We ran MACE-MPA-0 (machine-learned potential) on a neutral missing copper atom (site 2 of 2) in Ag3Cu4 [R3, rhombohedral] (Ag-rich limit, 28-atom supercell) and found that its formation energy is 0.86 eV.
We ran r²SCAN on neutral oxygen in an interstitial position in 2H-vanadium diselenide [P6_3/mmc, hexagonal] (V-rich limit, 24-atom supercell) (remark: doubtful: it includes the strain energy of another functional's geometry) and found that its formation energy is 2.82 eV.
We ran r²SCAN on a neutral C interstitial in La4Pt [I4/m] (25-atom cell, from the pure elements) and found that its formation energy is -0.31 eV.
We ran HSE on a neutral indium interstitial in HfZr6In [P-6m2, hexagonal] (pure-element reservoirs, 24-atom supercell) (remark: doubtful: it includes the strain energy of another functional's geometry) and found that its formation energy is 2.52 eV.